First-principles data

I15Sb4Y (space group P-1)
functional: r2SCAN+D3
calculated density: 4.90 g/cm³
decomposition energy (negative if stable): 0 meV per atom

Mg7N16SrZn16 (space group P-3m1)
functional: r2SCANh
calculated density: 5.66 g/cm³
decomposition energy (negative if stable): 58 meV per atom

Co2HfSi2 (space group I4/mmm)
functional: DFT (r2SCAN)
calculated density: 8.96 g/cm³
decomposition energy (negative if stable): -11 meV per atom
energy of cohesion: 5.72 eV atom⁻¹
DOS at EF: 0.40 per eV per atom

LaWSbO6 (space group P212121)
functional: DFT-PBEsol
calculated density: 6.61 g/cm³
decomposition energy (negative if stable): 72 meV per atom

GeSi3O (space group P3)
functional: DFT (r2SCAN)
calculated density: 3.10 g/cm³
decomposition energy (negative if stable): 119 meV per atom
energy of cohesion: 4.93 eV atom⁻¹

niobium arsenide (space group Pmmn)
functional: DFT-PBEsol
calculated density: 8.19 g/cm³
decomposition energy (negative if stable): 26 meV per atom
DOS at EF: 0.24 per eV per atom
experimental value: NbAs (tetragonal, I41md): density 7.93 g/cm³

BeO (space group F-43m)
functional: DFT (r2SCAN)
calculated density: 3.02 g/cm³
decomposition energy (negative if stable): 7 meV per atom
energy of cohesion: 6.27 eV atom⁻¹
experimental value: BeO (P63mc): cohesive energy 6.07 eV per atom (atomization enthalpy at 298 K, from measured heats, thermochemical cycle); BeO (α, P63mc): density 3.01 g/cm³

B3GaMoTa (space group Cmcm)
functional: DFT (r2SCAN)
calculated density: 10.13 g/cm³
decomposition energy (negative if stable): 38 meV per atom
energy of cohesion: 6.35 eV atom⁻¹
DOS at EF: 0.25 per eV per atom

Al2Li2O5V (space group C2/m)
functional: r2SCAN+U
calculated density: 3.90 g/cm³
decomposition energy (negative if stable): 25 meV per atom

Ca3Al2P4 (space group C2/c)
functional: DFT (r2SCAN)
calculated density: 2.47 g/cm³
decomposition energy (negative if stable): -35 meV per atom
energy of cohesion: 4.19 eV atom⁻¹
experimental value: density 2.474 g/cm³ (monoclinic, 200 K, calculated from X-ray cell)

Ag11AuF72V12 (space group P2/m)
functional: DFT (r2SCAN)
calculated density: 4.07 g/cm³
decomposition energy (negative if stable): 16 meV per atom
energy of cohesion: 4.13 eV atom⁻¹

IrNb2W3 (space group P4/mmm)
functional: DFT (r2SCAN)
calculated density: 15.77 g/cm³
decomposition energy (negative if stable): 111 meV per atom
energy of cohesion: 7.47 eV atom⁻¹
DOS at EF: 0.56 per eV per atom